DFT results

- Sr2AsI (space group R-3m), +3% uniaxial strain along [1-100]: hybrid DFT (HSE06) unit-cell parameter a 4.716 Å, lattice parameter c 23.39 Å, mass per unit volume 4.245 g/cc, average nearest-neighbor distance 3.211 Å, distance from iodine to the closest atom in its first coordination shell 3.569 Å, longest I bond length in the first coordination shell 3.623 Å
- tetragonal Ni2PtW (space group I-4m2): DFT (r2SCAN) unit-cell parameter a 3.653 Å, lattice parameter c 7.703 Å, mass per unit volume 16.03 g/cc, average nearest-neighbor distance 2.583 Å
- rhombohedral Al2InBP4 (space group R3m), at p = 4 GPa: DFT-PBEsol unit-cell parameter a 3.703 Å, lattice parameter c 37.44 Å, mass per unit volume 3.401 g/cc, average nearest-neighbor distance 2.216 Å, distance from indium to the closest atom in its first coordination shell 2.420 Å, longest In bond length in the first coordination shell 2.488 Å
- MoO2I2 (space group C2/c): r²SCAN+rVV10 unit-cell parameter a 17.23 Å, b 3.955 Å, lattice parameter c 7.417 Å, mass per unit volume 5.136 g/cc, average nearest-neighbor distance 2.147 Å, conventional unit-cell parameter β 102.4 deg
- rhombohedral AlIn2ScN4 (space group R-3m), at p = 8 GPa: DFT (r2SCAN) unit-cell parameter a 3.137 Å, lattice parameter c 30.68 Å, mass per unit volume 6.816 g/cc, average nearest-neighbor distance 2.185 Å, distance from indium to the closest atom in its first coordination shell 2.269 Å, longest In bond length in the first coordination shell 2.293 Å
- HfSn2O6 (space group P-31m), +2.4% uniaxial strain along [0001]: DFT (r2SCAN) unit-cell parameter a 5.220 Å, lattice parameter c 4.658 Å, mass per unit volume 7.733 g/cc, average nearest-neighbor distance 2.074 Å, distance from tin to the closest atom in its first coordination shell 2.069 Å, longest Sn bond length in the first coordination shell 2.069 Å
- trigonal AlIn3As2Sb2 (space group P3m1), at p = 6 GPa: DFT (r2SCAN) unit-cell parameter a 4.244 Å, lattice parameter c 14.12 Å, mass per unit volume 5.765 g/cc, average nearest-neighbor distance 2.573 Å, distance from arsenic to the closest atom in its first coordination shell 2.409 Å, longest As bond length in the first coordination shell 2.593 Å
- hexagonal Ir3Nb (space group P63/mmc): DFT (r2SCAN) unit-cell parameter a 5.544 Å, lattice parameter c 4.455 Å, mass per unit volume 18.75 g/cc, average nearest-neighbor distance 2.735 Å, average distance d_avg from Nb to the 12 nearest atoms 2.765 Å; vs experimental value: Ir3Nb (L12, Pm-3m): density 18.8 g/cm³